compound & space group & system & theory & remark & result \\
\hline
niobium phosphide (NbP) & I41md, #109 & neutral H interstitial, supercell of 36 atoms, under phosphorus-rich conditions & r²SCAN & - & formation energy E_f -0.3 eV \\
SnTi3Na8O12 & C2, #5 & - & PBEsol & doubtful: the cell and its end members may not have kept one structure & ΔE_mix vs. C2/c Na2TiO3 and C2/c Na2SnO3 15.17 meV atom⁻¹ \\
Ga2CO & Cm & - & r2SCAN+D3(BJ) & - & theoretical E_gap 0.0 eV \\
B2PN & Cm & - & GFN1-xTB (tight binding) & - & m_e* 1.53 m_0 \\
ordered Ta0.75Nb0.25NO & Cm, #8 & - & PBEsol & - & cell volume per atom 13 Å³/atom \\
Al2Sc2InYN6 & C2, #5 & - & MACE-MPA-0+D3(BJ) (machine-learned potential) & - & cell volume per atom 11 Å³/atom \\
HgGeCl6 & - & two-dimensional structure & HSE06@PBE & - & theoretical E_gap 3.8 eV \\
CuCeSb2 & P4/nmm, #129 & - & PET-OMat-S (machine-learned potential) & - & cell volume per atom 24 Å³/atom \\